Calculated properties

crystal & method & areal energy density of the interface [J m⁻²] \\
\hline
RhBi2 on AlGaSb2(001) & DFT-r2SCAN & 0.66 \\
TaN contact to InAs(110) & DFT-r2SCAN & 0.87 \\
VN on BAs(001) & DFT-r2SCAN & 1.43 \\
AgZn contact to InGaP$_2$(001) & DFT-r2SCAN & 0.61 \\
CrSi on GaSb(001) & DFT-r2SCAN & 1.30 \\
PtSn$_4$ contact to GaAs(110) & DFT-r2SCAN & 0.66 \\
Ag$_3$Sb contact to InAlAs$_2$(001) & DFT-r2SCAN & 0.62 \\
LaIr$_5$ contact to 4H-SiC(0001) & DFT-r2SCAN & -0.35 \\
NiSi2 on InAlP2(001) & DFT-r2SCAN & 0.68 \\
Pd3P on InGaP2(001) & DFT-r2SCAN & 0.57 \\
Ti3SiC2 on H-terminated diamond(001) & DFT-r2SCAN & 0.64 \\
PdSn$_4$ contact to Ge(111) & DFT-r2SCAN & 0.46 \\
V$_3$Pd contact to InGaP$_2$(001) & DFT-r2SCAN & -0.13 \\
NbN on AlGaN2(0001) & DFT-r2SCAN & 0.35 \\
Ca contact to CdZnTe$_2$(001) & DFT-r2SCAN & -3.21 \\
W contact to CdZnTe$_2$(110) & DFT-r2SCAN & 2.09 \\
CrB$_2$ contact to diamond(111) & DFT-r2SCAN & 4.01 \\
Lu on AlN(000-1) & DFT-r2SCAN & 0.68 \\
C$_{49}$-TiSi$_2$ contact to AlGaAs$_2$(001) & DFT-r2SCAN & 0.42 \\
Yb on β-Ga2O3(100) & DFT-r2SCAN & -8.21 \\
La$_3$Te$_4$ contact to InAlAs$_2$(001) & DFT-r2SCAN & 0.04 \\
NbCo$_2$ contact to GaSb(110) & DFT-r2SCAN & 0.75 \\
Co contact to CdSe(000$\bar{1}$) & DFT-r2SCAN & 1.28 \\
PtIn2 on Cd2SeTe(001) & DFT-r2SCAN & 0.59 \\